Calculated properties

compound	symmetry	case	functional	remark	result
rh-indium oxide	-	biaxial ε∥ = +1%, (0001) plane	PBE	-	energy difference ΔE with respect to the unstrained lattice 2.207 meV atom⁻¹; mean in-plane stress (negative in compression) 2.842 GPa
Al8TaTi3	#44	biaxial ε∥ = +2%, (010) plane	EAM (force field)	-	energy difference ΔE with respect to the unstrained lattice 1.839 meV atom⁻¹; mean in-plane stress (negative in compression) 0.779 GPa
inverse perovskite Ba3OPb	-	biaxial ε∥ = -2.4%, (001) plane	r2SCAN+D3(BJ)	-	energy difference ΔE with respect to the unstrained lattice 11.36 meV atom⁻¹; mean in-plane stress (negative in compression) -2.325 GPa
C2SiTi	#156	biaxial ε∥ = +2%, (0001) plane	r2SCAN	-	energy difference ΔE with respect to the unstrained lattice 8.925 meV atom⁻¹; mean in-plane stress (negative in compression) 6.308 GPa
Ga2Th	#141	biaxial ε∥ = +0.8%, (001) plane	AM05	-	energy difference ΔE with respect to the unstrained lattice 1.551 meV atom⁻¹; mean in-plane stress (negative in compression) 1.535 GPa
HfSSe5Sn2	-	two-dimensional structure, uniaxial ε = -0.5% along the shortest lattice translation	PET-OMat-S (machine-learned potential)	-	energy difference ΔE with respect to the unstrained lattice 0.183 meV atom⁻¹; uniaxial stress (tension positive) -0.281 N/m
RhTi	#123	biaxial ε∥ = +2.4%, (001) plane	r2SCAN	doubtful	energy difference ΔE with respect to the unstrained lattice 7.948 meV atom⁻¹
WS2	-	sheet, +1.5% uniaxial strain along a shortest lattice vector	Stillinger-Weber (force field)	-	energy difference ΔE with respect to the unstrained lattice 2.386 meV atom⁻¹; uniaxial stress (tension positive) 1.788 N/m
CCaNa4S	#187	under +4.5% shear between [11-20] and [0001]	PBEsol	-	energy difference ΔE with respect to the unstrained lattice 1.186 meV atom⁻¹; tangential stress 0.369 GPa
WZ aluminum arsenide	-	biaxial ε∥ = +2%, (0001) plane	GFN1-xTB (tight binding)	-	energy difference ΔE with respect to the unstrained lattice 7.205 meV atom⁻¹; mean in-plane stress (negative in compression) 2.563 GPa
rutile titanium dioxide	-	biaxial ε∥ = -0.75%, (100) plane	PET-OMat-S (machine-learned potential)	-	energy difference ΔE with respect to the unstrained lattice 1.207 meV atom⁻¹; mean in-plane stress (negative in compression) -2.493 GPa
ordered ZnS0.5Se0.5	#156	biaxial ε∥ = -4.5%, (0001) plane	PET-OMat-S (machine-learned potential)	-	energy difference ΔE with respect to the unstrained lattice 38.64 meV atom⁻¹; mean in-plane stress (negative in compression) -6.613 GPa
C2N3Ti5	#166	biaxial ε∥ = -1%, (0001) plane	MACE-MPA-0 (machine-learned potential)	-	energy difference ΔE with respect to the unstrained lattice 3.317 meV atom⁻¹; mean in-plane stress (negative in compression) -5.471 GPa
gallium nitride (GaN)	-	biaxial ε∥ = +1%, (0001) plane	GFN1-xTB (tight binding)	-	energy difference ΔE with respect to the unstrained lattice 1.710 meV atom⁻¹; mean in-plane stress (negative in compression) 2.090 GPa
beta-tin nitride	-	uniaxial [0001] strain of -3%	PBE	-	energy difference ΔE with respect to the unstrained lattice 10.71 meV atom⁻¹; uniaxial tensile stress (negative in compression) -6.653 GPa
Ga6AsN5	P31m	-1.2% biaxial strain in the (0001) plane	MACE-MPA-0+D3(BJ) (machine-learned potential)	-	energy difference ΔE with respect to the unstrained lattice 3.050 meV atom⁻¹; mean in-plane stress (negative in compression) -3.214 GPa